Relaxed structures from a DFT study of P on B's site at the B core of the 30° Shockley partial in BAs (F-43m)

They can include metastable forms and reference structures, such as a clean host or a free molecule. Learned potentials proposed many of the starting structures, and made any amorphous part.

The defect in the dipole's cell (As288B287P), relaxed in r2SCAN:
576
Lattice="18.0959 -16.6167 0.8433 17.1672 16.6167 -0.6945 0 0 13.5337" pbc="T T T"
As 10.558 7.967 -0.276
B 12.539 8.64 -0.16
B 24.26 8.635 -0.207
B 14.578 3.107 -0.06
B 20.439 3.108 -0.054
As 14.53 5.178 -0.113
As 20.397 5.176 -0.094
B 16.486 5.865 -0.09
B 22.336 5.874 -0.138
As 16.472 7.936 -0.096
As 22.32 7.934 -0.142
B 18.427 8.623 -0.092
As 12.57 10.724 -0.125
As 18.437 10.694 -0.062
B 14.55 11.398 -0.062
B 20.388 11.382 -0.086
As 18.504 2.412 -0.027
As 14.627 13.471 0.028
As 20.418 13.454 -0.028
B 16.588 14.167 0.03
B 12.798 0.336 0.073
As 10.906 -0.384 0.15
B 10.94 -2.47 0.256
B 9.054 -5.303 0.405
B 26.61 -5.105 0.402
As 9.056 -3.282 0.401
As 7.094 -5.939 0.505
B 5.187 -2.473 0.616
As 5.234 -0.369 0.749
B 3.352 0.355 0.838
P 28.596 -2.515 1.015
As 34.79 -0.355 0.991
B 32.872 0.354 1.046
As 3.552 2.44 1.012
B 5.557 3.12 1.084
As 28.872 -0.205 1.223
As 5.599 5.201 1.152
B 29.114 3.18 1.31
As 29.138 5.231 1.331
B 7.586 5.873 1.311
B 25.25 5.908 1.447
B 9.577 8.709 1.366
As 9.649 2.371 1.496
As 27.174 2.527 1.493
As 11.566 5.179 1.49
As 23.319 5.191 1.54
As 13.527 7.945 1.549
As 25.24 7.957 1.455
As 21.429 2.419 1.636
B 11.608 3.099 1.56
B 23.355 3.125 1.575
As 17.471 5.174 1.611
B 13.534 5.868 1.559
B 19.418 5.863 1.6
As 19.401 7.931 1.594
B 15.494 8.628 1.594
B 21.347 8.619 1.563
As 15.516 10.703 1.632
As 21.349 10.682 1.586
B 17.478 11.393 1.644
As 19.589 -0.349 1.746
As 25.38 -0.294 1.716
B 21.521 0.348 1.709
As 15.573 2.413 1.657
B 17.517 3.104 1.654
As 17.531 13.467 1.717
B 19.481 14.163 1.695
B 19.677 -2.421 1.85
As 8.098 -0.562 1.751
As 13.744 -0.36 1.798
B 9.906 0.318 1.808
B 15.673 0.342 1.763
As 15.798 -14.172 1.868
B 17.755 -13.473 1.854
As 17.798 -11.402 1.911
B 19.76 -10.712 1.924
As 19.774 -8.637 1.944
B 15.861 -7.947 1.945
As 15.844 -5.879 1.93
B 17.787 -5.186 1.913
As 11.911 -3.144 1.949
As 17.737 -3.115 1.861
As 23.618 -3.091 1.919
B 13.833 -2.432 1.881
B 25.54 -2.358 1.907
B 13.913 -10.701 1.965
As 13.917 -8.639 1.979
B 21.736 -7.948 1.98
As 21.723 -5.87 1.954
B 11.943 -5.212 1.991
B 23.682 -5.168 2.007
As 25.701 -8.636 2.121
B 10.022 -7.984 2.082
As 10.016 -5.934 2.089
B 8.075 -2.568 2.083
As 27.692 -5.781 2.165
B 6.124 -5.255 2.221
B 27.146 0.573 2.191
As 6.137 -3.201 2.259
B 29.731 -5.189 2.423
B 6.353 0.321 2.417
As 2.397 -0.358 2.515
B 31.91 -2.429 2.636
B 0.48 0.352 2.57
As 30.021 -3.137 2.692
As 31.948 -0.346 2.742
B 30.063 0.358 2.83
As 6.559 2.392 2.768
As 30.092 2.461 2.948
As 8.581 5.151 3.049
B 28.167 5.919 3.043
B 8.58 3.038 3.09
B 26.204 3.284 3.146
As 26.205 5.288 3.137
B 10.556 5.87 3.142
As 10.56 7.975 3.104
B 22.343 5.872 3.244
As 22.323 7.934 3.24
B 12.546 8.63 3.232
B 24.267 8.625 3.177
As 12.618 2.406 3.301
As 24.32 2.456 3.27
B 14.572 3.104 3.325
B 20.447 3.106 3.328
As 14.527 5.177 3.271
As 20.403 5.175 3.289
B 16.485 5.864 3.295
As 16.473 7.935 3.289
B 18.428 8.624 3.292
As 12.578 10.708 3.274
As 18.443 10.696 3.323
B 14.56 11.395 3.338
B 20.395 11.386 3.299
As 22.466 -0.338 3.436
B 18.606 0.343 3.433
B 24.354 0.367 3.366
As 18.511 2.413 3.355
As 20.435 13.459 3.357
As 18.709 -14.173 3.536
B 16.751 -2.423 3.541
As 16.674 -0.351 3.458
B 12.738 0.336 3.477
As 14.686 13.47 3.463
B 16.622 14.168 3.457
B 14.859 -13.462 3.589
B 20.684 -13.473 3.555
As 14.883 -11.395 3.637
As 20.736 -11.4 3.616
B 16.832 -10.706 3.614
As 16.84 -8.636 3.632
B 18.792 -7.946 3.631
As 18.776 -5.875 3.614
B 14.863 -5.191 3.622
B 20.728 -5.184 3.627
As 14.819 -3.122 3.574
As 20.674 -3.112 3.567
B 10.925 -2.458 3.643
B 22.616 -2.407 3.575
As 10.808 -0.391 3.555
B 22.713 -10.715 3.674
As 11.003 -8.654 3.749
As 22.735 -8.631 3.687
B 12.942 -7.953 3.683
As 12.928 -5.891 3.671
As 24.718 -5.838 3.73
As 26.749 -3.013 3.688
B 24.71 -7.936 3.778
B 9.029 -5.24 3.795
B 26.7 -5.111 3.816
As 9.017 -3.172 3.793
As 7.092 -5.935 3.889
B 5.218 -2.476 3.999
B 27.229 0.558 4.009
As 5.35 -0.388 4.107
B 28.821 -2.391 4.197
B 3.424 0.345 4.194
As 34.777 -0.353 4.41
As 3.565 2.433 4.388
As 29.001 -0.315 4.452
B 32.856 0.361 4.467
B 5.562 3.111 4.456
As 5.602 5.195 4.53
As 27.214 2.51 4.723
B 29.135 3.192 4.662
As 29.145 5.237 4.705
B 7.585 5.865 4.693
B 9.57 8.677 4.761
As 9.622 2.361 4.885
B 11.594 3.089 4.944
As 11.559 5.174 4.874
As 23.317 5.194 4.932
B 13.531 5.86 4.946
B 25.248 5.913 4.86
As 13.527 7.936 4.935
As 25.239 7.959 4.858
B 21.346 8.618 4.946
As 25.517 -0.281 4.984
As 15.575 2.413 5.037
As 21.425 2.42 5.028
B 17.518 3.105 5.035
B 23.35 3.128 4.966
As 17.472 5.174 4.993
B 19.418 5.863 4.981
As 19.401 7.929 4.977
B 15.495 8.622 4.981
As 15.521 10.695 5.02
As 21.347 10.679 4.972
B 17.484 11.389 5.033
As 19.58 -0.349 5.148
B 15.682 0.343 5.131
B 21.505 0.349 5.117
As 17.557 13.463 5.114
B 19.5 14.162 5.087
B 17.755 -13.469 5.246
As 17.737 -3.114 5.245
B 19.677 -2.421 5.235
As 13.76 -0.359 5.161
B 9.796 0.305 5.245
As 15.798 -14.167 5.265
As 17.8 -11.398 5.297
B 13.918 -10.696 5.345
B 19.762 -10.706 5.309
As 19.779 -8.632 5.327
B 15.863 -7.944 5.329
As 15.844 -5.877 5.314
As 21.739 -5.862 5.336
B 17.787 -5.185 5.296
As 11.913 -3.145 5.324
As 23.686 -3.077 5.292
B 13.834 -2.432 5.257
B 25.67 -2.342 5.299
As 13.919 -8.636 5.363
B 21.745 -7.941 5.363
B 11.945 -5.213 5.368
B 23.707 -5.159 5.385
As 25.698 -8.649 5.507
B 10.023 -7.984 5.455
As 10.017 -5.936 5.452
As 27.683 -5.836 5.57
B 6.119 -5.261 5.61
B 8.049 -2.562 5.552
As 6.125 -3.211 5.66
B 29.674 -5.188 5.784
As 29.731 -3.105 5.901
As 8.038 -0.558 5.914
As 2.431 -0.359 5.881
B 6.238 0.338 5.859
B 0.514 0.354 5.939
B 31.733 -2.434 5.965
As 31.823 -0.34 6.139
B 29.869 0.387 6.226
As 6.532 2.402 6.163
As 30.037 2.466 6.334
As 8.575 5.147 6.436
B 28.173 5.906 6.425
B 8.569 3.04 6.478
B 26.267 3.113 6.513
As 26.241 5.196 6.512
B 10.553 5.86 6.529
As 10.555 7.958 6.491
As 24.344 2.438 6.643
B 22.335 5.875 6.628
As 22.32 7.935 6.624
B 12.535 8.634 6.607
B 24.26 8.635 6.561
As 12.555 10.717 6.638
B 24.505 0.379 6.715
As 12.627 2.407 6.68
As 18.503 2.413 6.739
B 14.577 3.105 6.707
B 20.438 3.11 6.711
As 14.53 5.175 6.655
As 20.397 5.177 6.672
B 16.486 5.863 6.679
As 16.473 7.933 6.675
B 18.429 8.621 6.678
As 18.441 10.691 6.711
B 14.535 11.396 6.706
B 20.391 11.381 6.686
As 16.653 -0.352 6.843
As 22.55 -0.337 6.795
B 12.797 0.336 6.838
B 18.581 0.343 6.817
As 14.592 13.472 6.795
As 20.427 13.453 6.75
B 16.569 14.167 6.808
As 18.721 -14.173 6.917
B 20.693 -13.475 6.934
As 20.689 -3.107 6.938
B 16.738 -2.424 6.92
B 22.649 -2.407 6.944
As 10.905 -0.384 6.917
B 14.83 -13.469 6.977
As 14.873 -11.399 7.022
As 20.739 -11.402 6.997
B 16.826 -10.709 6.998
As 16.838 -8.637 7.015
B 18.793 -7.946 7.013
As 18.779 -5.873 6.994
B 14.857 -5.191 7.004
B 20.734 -5.181 7.006
As 14.809 -3.121 6.955
B 10.94 -2.47 7.022
B 22.715 -10.721 7.055
As 10.997 -8.654 7.133
As 22.733 -8.636 7.071
B 12.938 -7.956 7.066
As 12.921 -5.892 7.055
As 24.708 -5.845 7.12
As 26.69 -3.01 7.138
B 24.707 -7.944 7.163
B 9.054 -5.303 7.172
B 26.684 -5.122 7.21
As 9.057 -3.282 7.168
As 7.095 -5.939 7.272
B 5.194 -2.473 7.39
As 5.236 -0.37 7.519
B 28.714 -2.376 7.571
B 3.353 0.355 7.609
As 34.784 -0.355 7.761
B 32.865 0.352 7.813
As 3.552 2.438 7.781
As 28.859 -0.299 7.944
B 5.555 3.116 7.851
As 5.596 5.195 7.92
B 29.113 3.18 8.074
As 29.137 5.229 8.098
B 7.581 5.861 8.079
B 9.565 8.666 8.146
B 25.25 5.908 8.213
As 25.24 7.956 8.222
As 9.649 2.369 8.263
As 27.178 2.516 8.257
B 11.608 3.096 8.327
B 23.351 3.129 8.337
As 11.565 5.175 8.258
As 23.318 5.193 8.304
B 13.532 5.865 8.326
As 13.522 7.942 8.313
B 21.348 8.618 8.33
As 15.572 2.412 8.424
As 21.426 2.421 8.399
B 17.516 3.103 8.421
As 17.471 5.173 8.378
B 19.418 5.862 8.367
As 19.402 7.929 8.362
B 15.489 8.627 8.361
As 15.504 10.702 8.396
As 21.352 10.68 8.354
B 17.468 11.391 8.411
As 8.1 -0.563 8.52
As 19.583 -0.349 8.506
As 25.386 -0.292 8.494
B 15.672 0.342 8.528
B 21.514 0.351 8.469
As 17.513 13.466 8.483
B 19.471 14.163 8.465
As 15.795 -14.174 8.637
B 17.753 -13.473 8.623
As 17.728 -3.115 8.616
B 13.832 -2.432 8.647
B 19.663 -2.422 8.598
As 13.743 -0.36 8.565
B 9.907 0.317 8.575
As 17.797 -11.402 8.678
B 13.912 -10.701 8.732
B 19.76 -10.712 8.69
As 13.916 -8.639 8.746
As 19.774 -8.637 8.709
B 15.86 -7.947 8.71
B 21.738 -7.948 8.745
As 15.841 -5.88 8.694
As 21.725 -5.87 8.719
B 17.783 -5.186 8.674
As 11.911 -3.144 8.716
As 23.638 -3.091 8.686
B 25.596 -2.358 8.727
B 10.023 -7.984 8.849
B 11.943 -5.212 8.758
B 23.687 -5.17 8.772
As 25.692 -8.655 8.893
As 10.016 -5.934 8.856
B 8.079 -2.569 8.852
B 27.16 0.561 8.94
As 27.671 -5.85 8.956
B 6.126 -5.255 8.989
As 6.143 -3.202 9.029
B 29.662 -5.198 9.158
B 6.354 0.32 9.185
As 29.697 -3.119 9.256
B 31.711 -2.444 9.335
As 2.392 -0.359 9.284
B 0.473 0.35 9.336
As 31.904 -0.358 9.491
As 6.559 2.39 9.536
B 30.022 0.34 9.572
As 30.077 2.445 9.709
As 8.578 5.144 9.818
B 28.165 5.917 9.809
B 8.579 3.034 9.858
B 26.2 3.279 9.906
As 26.204 5.284 9.902
B 10.554 5.859 9.913
As 10.551 7.956 9.877
B 24.268 8.624 9.944
As 24.311 2.46 10.029
As 14.526 5.176 10.038
B 22.342 5.872 10.011
As 22.324 7.933 10.007
B 12.531 8.631 9.99
As 12.547 10.712 10.018
B 24.331 0.376 10.122
As 12.618 2.405 10.069
As 18.51 2.413 10.121
B 14.572 3.104 10.093
B 20.445 3.107 10.093
As 20.402 5.175 10.055
B 16.484 5.864 10.061
As 16.471 7.935 10.054
B 18.427 8.623 10.058
As 18.44 10.695 10.087
B 14.526 11.395 10.093
B 20.393 11.385 10.064
As 20.432 13.458 10.12
As 16.672 -0.352 10.223
As 22.446 -0.337 10.193
B 12.739 0.336 10.244
B 18.604 0.342 10.197
As 14.572 13.47 10.179
B 16.55 14.167 10.194
As 18.706 -14.176 10.303
B 20.681 -13.476 10.322
As 14.818 -3.122 10.339
As 20.637 -3.116 10.306
B 16.749 -2.424 10.303
B 22.556 -2.411 10.304
As 10.809 -0.391 10.323
B 14.846 -13.47 10.355
As 14.877 -11.401 10.403
As 20.732 -11.404 10.383
B 16.827 -10.71 10.38
B 22.708 -10.722 10.441
As 16.835 -8.64 10.398
B 12.941 -7.954 10.45
B 18.786 -7.95 10.396
As 12.927 -5.892 10.438
As 18.766 -5.879 10.375
B 14.862 -5.191 10.387
B 20.713 -5.188 10.385
B 10.927 -2.458 10.411
As 11.002 -8.655 10.516
As 22.725 -8.639 10.455
B 24.698 -7.949 10.547
As 24.692 -5.854 10.502
As 26.64 -3.03 10.507
B 9.031 -5.24 10.562
B 26.667 -5.134 10.587
As 9.02 -3.173 10.561
As 7.094 -5.936 10.657
B 5.218 -2.477 10.765
B 27.205 0.547 10.766
B 28.69 -2.396 10.942
As 5.349 -0.389 10.874
B 3.421 0.345 10.959
As 34.756 -0.356 11.168
As 28.963 -0.33 11.21
B 32.83 0.346 11.223
As 3.563 2.431 11.154
B 5.561 3.109 11.223
As 5.598 5.191 11.298
B 29.124 3.182 11.422
As 27.2 2.5 11.487
As 29.14 5.229 11.471
B 7.582 5.86 11.46
B 9.56 8.671 11.53
As 11.559 5.172 11.644
B 25.248 5.911 11.625
As 25.24 7.958 11.625
As 25.464 -0.284 11.733
As 9.623 2.36 11.653
B 11.595 3.088 11.713
B 23.346 3.13 11.73
As 23.316 5.194 11.698
B 13.529 5.864 11.71
B 19.419 5.863 11.748
As 13.523 7.943 11.697
As 19.4 7.929 11.743
B 15.491 8.626 11.743
B 21.346 8.617 11.712
As 21.346 10.678 11.737
As 15.576 2.413 11.804
As 21.422 2.421 11.794
B 17.519 3.104 11.802
As 17.472 5.174 11.76
As 15.512 10.7 11.775
B 17.475 11.39 11.789
B 19.482 14.162 11.836
As 13.761 -0.359 11.929
As 19.574 -0.35 11.913
B 15.683 0.342 11.899
B 21.497 0.35 11.881
As 17.528 13.464 11.854
As 15.785 -14.178 12.027
B 17.746 -13.476 12.011
As 17.73 -3.116 12.009
As 23.546 -3.093 12.009
B 13.837 -2.432 12.025
B 19.665 -2.422 11.995
B 25.435 -2.354 11.986
B 9.797 0.305 12.013
As 17.792 -11.405 12.063
B 13.913 -10.701 12.111
B 19.754 -10.713 12.075
As 13.916 -8.639 12.129
As 19.768 -8.64 12.093
B 21.729 -7.952 12.128
B 15.86 -7.947 12.095
As 15.841 -5.88 12.08
As 21.71 -5.875 12.098
B 11.946 -5.213 12.136
B 17.784 -5.187 12.062
B 23.661 -5.173 12.143
As 11.916 -3.145 12.092
B 10.023 -7.985 12.222
As 10.018 -5.936 12.22
As 25.688 -8.656 12.276
As 27.652 -5.844 12.337
B 8.049 -2.562 12.318
B 6.119 -5.261 12.375
As 6.124 -3.211 12.425
B 29.653 -5.22 12.551
As 29.719 -3.151 12.596
As 2.425 -0.36 12.641
B 6.238 0.339 12.624
B 31.706 -2.437 12.745
As 8.038 -0.557 12.68
B 0.507 0.351 12.698
As 31.812 -0.347 12.91
As 6.533 2.403 12.93
B 29.859 0.37 12.982
As 30.028 2.462 13.097
B 8.569 3.042 13.246
As 8.576 5.151 13.204
B 28.172 5.904 13.191
B 26.261 3.112 13.278
As 26.239 5.196 13.278
B 10.555 5.866 13.297
As 12.628 2.407 13.448
As 24.337 2.439 13.408
B 24.492 0.382 13.479
As 16.655 -0.352 13.612
As 22.537 -0.339 13.561
B 18.584 0.341 13.588
As 18.717 -14.176 13.68
B 14.826 -13.476 13.741
B 20.689 -13.478 13.7
As 14.814 -3.122 13.725
As 20.665 -3.109 13.708
As 26.368 -3.009 13.696
B 16.745 -2.424 13.692
B 22.605 -2.411 13.706
As 14.869 -11.403 13.787
As 20.735 -11.406 13.764
B 16.823 -10.712 13.764
B 22.708 -10.726 13.822
As 16.835 -8.64 13.782
As 22.722 -8.643 13.836
B 12.938 -7.957 13.834
B 18.788 -7.949 13.781
As 12.922 -5.893 13.822
As 18.772 -5.876 13.762
B 14.859 -5.192 13.773
B 20.723 -5.183 13.774
As 10.997 -8.656 13.9
B 24.69 -7.95 13.928
As 24.673 -5.857 13.879
